decomposition of adsorbed CCHCO to adsorbed CHC and adsorbed CO on the Pt(111) surface; harmonic transition-state theory on RPBE//rev-vdW-DF2; log10 k$_f$(200 °C) in s⁻¹: 5.0; log10 k$_f$(300 °C) in s⁻¹: 6.6; log10 k$_f$(400 °C) in s⁻¹: 7.7; log10(k$_{rev}$/s⁻¹) at 300 °C, per site at unit coverages: 6.0
reaction of adsorbed cyclopentadienyl to give adsorbed CHCHCHCHCH on the (111) surface of copper; harmonic transition-state theory on r2SCAN+rVV10//rev-vdW-DF2 (remark: the same calculation in rev-vdW-DF2 missed its lab check on barriers); log10 k$_f$(200 °C) in s⁻¹: -6.7; log10 k$_f$(300 °C) in s⁻¹: -3.4; log10 k$_f$(400 °C) in s⁻¹: -1.1; log10(k$_{rev}$/s⁻¹) at 300 °C: 8.2
reaction Rh(C2H4)2(acac)* → Rh(CH3C(O)CHC(CH2)O)(C2H4)2* + H* on Rh(211) precovered with 7.9 NH per nm², 1.78 nm² cell, acac: acetylacetonate; harmonic transition-state theory on optB88-vdW//rev-vdW-DF2 (remark: the same calculation in rev-vdW-DF2 missed its lab check on clean surfaces' barriers; may be too fast, as any rise to the separated fragments isn't counted); log10 k$_f$(200 °C) in s⁻¹: -0.5; log10 k$_f$(300 °C) in s⁻¹: 1.7; log10 k$_f$(400 °C) in s⁻¹: 3.2; log10 of the probability of reaction per impinging gas molecule at 300 °C, provided the layer does not block it: -4.3
reaction Ru(C6H6)(tmm)* → Ru(tmm)* + C6H6* on Ru(0001) precovered with 7.5 NH per nm², 1.59 nm² cell, tmm: trimethylenemethane; harmonic transition-state theory on optB88-vdW//rev-vdW-DF2 (remark: the same calculation in rev-vdW-DF2 missed its lab check on clean surfaces' barriers; the layer has a lower arrangement that the search missed; the path may rise further; only an estimate, as no saddle converged; may be too fast, as any rise to the separated fragments isn't counted); log10 k$_f$(200 °C) in s⁻¹: 2.5; log10 k$_f$(300 °C) in s⁻¹: 4.2; log10 k$_f$(400 °C) in s⁻¹: 5.5
loss of an H atom from surface-bound Mo((CH$_3$)$_3$CN)2(N(CH$_3$)$_2$)2, leaving Mo((CH$_3$)$_3$CN)2(CH$_3$NCH$_2$)(N(CH$_3$)$_2$)* and H* on Mo(110) with a 24.0 B/nm² precoverage, A = 1.75 nm²; harmonic transition-state theory on RPBE//rev-vdW-DF2 (remark: the search may have missed a lower arrangement of the layer); log10 k$_f$(200 °C) in s⁻¹: 6.5; log10 k$_f$(300 °C) in s⁻¹: 7.8; log10 k$_f$(400 °C) in s⁻¹: 8.8; log₁₀ of the surface reaction probability per collision from the gas phase at 300 °C: -13.9
CH$_3$CH(CH$_2$)CH$_3$ elimination step Al(CH$_3$CH(CH$_2$)CH$_3$)(Cp)* ⟶ Al(Cp)* + CH$_3$CH(CH$_2$)CH$_3$* on a Ni$_2$Al$_3$(10-11) slab with Al termination; harmonic transition-state theory on RPBE//rev-vdW-DF2; log10 k$_f$(200 °C) in s⁻¹: 8.8; log10 k$_f$(300 °C) in s⁻¹: 9.6; log10 k$_f$(400 °C) in s⁻¹: 10.1; log10(k$_{rev}$/s⁻¹) at 300 °C, per site at unit coverages: -0.8
reaction Ir(EtCp)(chd)* → Ir(chd)* + (EtCp)* on Ir(111) precovered with 3.7 NH per nm², 1.61 nm² cell, chd: 1,3-cyclohexadiene; harmonic transition-state theory on RPBE//rev-vdW-DF2 (remark: the layer has a lower arrangement that the search missed; the search may have missed a lower arrangement of the layer; DFT didn't follow the whole path; the saddle is mainly another motion than the bond's breaking; may be too fast, as any rise to the separated fragments isn't counted; the reactant is unbound in this method, so this means little); log10 k$_f$(200 °C) in s⁻¹: -13.7; log10 k$_f$(300 °C) in s⁻¹: -9.3; log10 k$_f$(400 °C) in s⁻¹: -6.1
reaction Al(N(CH3)2)(hfac)* → Al(hfac)* + N(CH3)2* on Al/Cu-terminated η2-CuAl(001) (axes b < c < a), hfac: hexafluoroacetylacetonate; harmonic transition-state theory on optB88-vdW//rev-vdW-DF2 (remark: the same calculation in rev-vdW-DF2 missed its lab check on barriers; the saddle has no imaginary mode on a rigid slab); log10 k$_f$(200 °C) in s⁻¹: 2.6; log10 k$_f$(300 °C) in s⁻¹: 4.5; log10 k$_f$(400 °C) in s⁻¹: 5.9; log10(k$_{rev}$/s⁻¹) at 300 °C, per site at unit coverages: 8.9
elementary step SiH$_2$I$_2$* → SiH$_2$I* + I* on the Si termination of CoSi$_2$(111) at 9.0 nm⁻² Cl precoverage, A = 1.12 nm²; harmonic transition-state theory on RPBE//rev-vdW-DF2 (remark: the surface itself rearranges; may include a further rebuilding of the surface; only an estimate, as no saddle converged; the reactant is unbound in this method, so this means little); log10 k$_f$(200 °C) in s⁻¹: -24.2; log10 k$_f$(300 °C) in s⁻¹: -17.8; log10 k$_f$(400 °C) in s⁻¹: -13.4
reaction SiI* + H* → HI* + Si* on Mo/Si-terminated tetragonal MoSi2(110); harmonic transition-state theory on rev-vdW-DF2 (remark: this method missed its lab check on barriers; no saddle was found on the path); log10 of the forward reaction rate per site in s⁻¹ at unit coverages and 200 °C: -3.4; log10 of the forward reaction rate per site in s⁻¹ at unit coverages and 300 °C: -0.3; log10 of the forward reaction rate per site in s⁻¹ at unit coverages and 400 °C: 1.9; log10(k$_{rev}$/s⁻¹) at 300 °C, per site at unit coverages: 7.0
the reaction Al(C2H5)3F* + RuF4* → Al(C2H5)2F* + Ru(C2H5)F4* on Al/Ru-terminated RuAl(110); harmonic transition-state theory on optB88-vdW//rev-vdW-DF2 (remark: the same calculation in rev-vdW-DF2 missed its lab check on barriers; a bond is so stretched that an adsorbate may be little more than its pieces; the barrier may be far too high, as the path may not begin at the reactant's lowest pose; the path's real top is probably higher; only an estimate, as no saddle converged; further bonds break past the saddle); log10 of the forward reaction rate per site in s⁻¹ at unit coverages and 200 °C: -5.9; log10 of the forward reaction rate per site in s⁻¹ at unit coverages and 300 °C: -2.5; log10 of the forward reaction rate per site in s⁻¹ at unit coverages and 400 °C: 0.0
reaction Hf(N(CH3)2)3(NH2)(Cp)* → Hf(HN(CH3)2)(N(CH3)2)2Cp(NH)* on Hf/N-terminated HfN(100); harmonic transition-state theory on RPBE//rev-vdW-DF2 (remark: a much lower path may exist); log10 k$_f$(200 °C) in s⁻¹: 4.4; log10 k$_f$(300 °C) in s⁻¹: 6.1; log10 k$_f$(400 °C) in s⁻¹: 7.3; log10(k$_{rev}$/s⁻¹) at 300 °C: 1.2